{"formula": "RuTi", "sg": "Pm-3m", "case": "dissolved Zn, rich limits set by the pure elements or spontaneous vacancies, ignoring other compounds", "xc": "RPBE on r²SCAN geometries", "remark": "the same calculation in r2SCAN missed its lab check; may not be converged with the cell's size; this route is in doubt", "equilibrium activation energy Q for diffusion via Ti vacancies in the Ru-rich limit, measured from its lowest-energy site [eV]": 4.65, "activation energy for Ti-vacancy-mediated diffusion at equilibrium under Ti-rich conditions, referenced to the most stable site [eV]": 7.12}
{"formula": "Ti2N", "sg": "P4_2/mnm", "case": "dissolved Rh, Δμ_i ≤ 0 and vacancy E_f ≥ 0 as the only bounds on the rich limits, no limits from other compounds", "xc": "optB86b-vdW on r²SCAN geometries", "remark": "the same calculation in r2SCAN missed its lab check", "activation energy for Ti-vacancy-mediated diffusion at equilibrium under Ti-rich conditions, referenced to the most stable site [eV]": 5.62, "equilibrium activation energy Q for diffusion via Ti vacancies in the N-rich limit, measured from its lowest-energy site [eV]": 3.44}
{"formula": "Ti5Si3", "sg": "P6_3/mcm", "case": "dissolved Be, Δμ_i ≤ 0 and vacancy E_f ≥ 0 as the only bounds on the rich limits, no limits from other compounds", "xc": "RPBE on r²SCAN geometries", "remark": "the same calculation in r2SCAN missed its lab check; this route is in doubt", "activation energy for Ti-vacancy-mediated diffusion at equilibrium under Ti-rich conditions, referenced to the most stable site [eV]": 6.81, "equilibrium activation energy Q for diffusion via Ti vacancies in the Si-rich limit, measured from its lowest-energy site [eV]": 3.74}
{"formula": "TiB2", "sg": "P6/mmm", "case": "dissolved Rh, Δμ_i ≤ 0 and vacancy E_f ≥ 0 as the only bounds on the rich limits, no limits from other compounds", "xc": "PBEsol on r²SCAN geometries", "remark": "the same calculation in r2SCAN missed its lab check; may not be converged with the cell's size; this route is in doubt", "activation energy for Ti-vacancy-mediated diffusion at equilibrium under Ti-rich conditions, referenced to the most stable site [eV]": 10.78, "equilibrium activation energy Q for diffusion via Ti vacancies in the B-rich limit, measured from its lowest-energy site [eV]": 7.15}